Simulation summary

Compound; Space group; System; Theory; Lowest optical phonon at the zone centre (negative if imaginary) [cm⁻¹]
cubic Ba2ZrTiO6; Fm-3m; -2% (001) biaxial strain; r²SCAN; -58.58